Simulation summary

N on O's site with added F near the interface of amorphous Al2O3 on amorphous InGaZnO4, 6.5 Å into the amorphous InGaZnO4 from interface 1
functional: TASK
remark: one site in one model; a metastable level in HSE06; the glass itself may hold the carrier; includes a wider rearrangement of the stack; its depth differs with its charge; the same calculation in HSE06 missed its lab check
E(+3/+2) − EV, with EV of amorphous InGaZnO4: 0.38 eV
E(+1/0) − EV, with EV of amorphous InGaZnO4: 0.97 eV
E(-1/-2) − EV, with EV of amorphous InGaZnO4: 0.21 eV